According to HSE06, the (C_O–Ge_Zr) defect complex in monoclinic zirconium(IV) oxide (charge -1, spin 1/2, on the O site with 4 Zr at a mean 2.21 Å, about C1 symmetry, nucleus: Zr with 6 O at 2.02 to 2.34 Å and 1 C at 2.32 Å, 2.32 Å from the atom with the most spin) (remark: this charge is never the stable one) has a ⁹¹Zr quadrupole coupling constant CQ of -34.8 MHz, a η of 0.74, a net unpaired spin inside the atomic Voronoi polyhedron of 0.019 electrons, a net s-electron spin within the atom's projector augmented-wave sphere of 0.002 electrons, a net p-electron spin within the atom's projector augmented-wave sphere of 0.002 electrons and an integrated d spin density inside the atomic PAW sphere of 0.005 electrons.